Calculated properties

Q: What does LDA give for the La-Ag-Zn compound La₅AgZn₄ [P4/mmm]?
A: The density of states within about 0.2 eV of the Fermi energy is 1.043 states/eV per atom.

Task: estimate the AM05 result for the Sc-Pd-Ni compound Sc₅PdNi₄ [P4/mmm].
Answer: density of states within about 0.2 eV of the Fermi energy 0.680 states/eV per atom

Q: What does HSE06 give for the (100) facet of Au-Ag-In compound Au₃Ag₂In [Pmmn] (film thickness 7.2 Å) (remark: doubtful)?
A: The density of states within about 0.2 eV of the Fermi energy is 0.262 states/eV per atom.

Q: What does BLYP give for a (10-10) film of Mn2Ge (about 14 Å thick, with Ni for the outermost Mn)?
A: The density of states within about 0.2 eV of the Fermi energy is 0.886 states/eV per atom, the spin polarisation near the Fermi level is -1.24 % and the largest atomic spin magnetic moment is 2.574 μB.

Task: estimate the HSE06 result for the (101̄0) facet of La-Ru-In compound La₃RuIn [P6₃/mmc] (film thickness 6.5 Å).
Answer: density of states within about 0.2 eV of the Fermi energy 0.753 states/eV per atom

Task: estimate the HSE06 result for the (110) surface of HfPd5In4 [P4/mmm] (9.4 Å film) (remark: doubtful).
Answer: density of states within about 0.2 eV of the Fermi energy 0.302 states/eV per atom

Q: What does r2SCAN give for the (111) facet of yttrium nickel boride Y₂Ni₆B [Fm3̄m] (film thickness 4.5 Å)?
A: The density of states within about 0.2 eV of the Fermi energy is 0.505 states/eV per atom.

Q: What does vdW-DF-cx give for the Ta-Cu-Zn compound TaCuZn₂ [P4mm]?
A: The density of states within about 0.2 eV of the Fermi energy is 0.395 states/eV per atom and the mean carrier speed at the Fermi energy is 6.474 10⁵ m/s.

Q: What does r²SCAN+SOC give for the Ir-Cu compound IrCu [P4/nmm]?
A: The density of states within about 0.2 eV of the Fermi energy is 0.688 states/eV per atom and the mean carrier speed at the Fermi energy is 3.275 10⁵ m/s.

Task: estimate the r2SCAN result for the (100) ordered In₀.₂₅Ga₀.₇₅ surface [I4/mmm] (film thickness 8.1 Å) (remark: doubtful).
Answer: density of states within about 0.2 eV of the Fermi energy 0.326 states/eV per atom

Task: estimate the r2SCAN result for the (100) surface of MgPt2In [I4/mmm] (8.3 Å film) (remark: doubtful).
Answer: density of states within about 0.2 eV of the Fermi energy 0.393 states/eV per atom

Q: What does optB88-vdW give for the (001) facet of strontium phosphide Sr₂P [Fd3̄m] (film thickness 6.2 Å)?
A: The density of states within about 0.2 eV of the Fermi energy is 0.809 states/eV per atom.